{"compound": "tetragonal lead titanate", "system": "chlorine in an interstitial position", "method": "DD-RSH-CAM", "remark": "the guest may have taken a host atom's site", "shortest Cl–Ti bond length, q = +1 [Å]": 2.43, "shortest Cl–Ti bond length, q = -1 [Å]": 2.45}
{"compound": "rutile titanium dioxide", "space_group": "P4_2/mnm", "system": "oxygen-site chlorine", "method": "HSE", "shortest Cl–Ti bond length, q = +1 [Å]": 2.31, "off-centre displacement of the Cl atom at charge +1 [Å]": 0.20, "shortest Cl–Ti bond length, q = 0 [Å]": 2.30, "off-centre displacement of the Cl atom at charge 0 [Å]": 0.15}